{"formula": "WNaS4", "sg": "P2", "xc": "HSE", "calculated least direct gap [eV]": 2.30, "calculated band gap with spin-orbit coupling [eV]": 2.08}
{"formula": "ThYAsTe2", "sg": "P2_1/m", "xc": "r²SCAN+rVV10", "bulk modulus [GPa]": 32}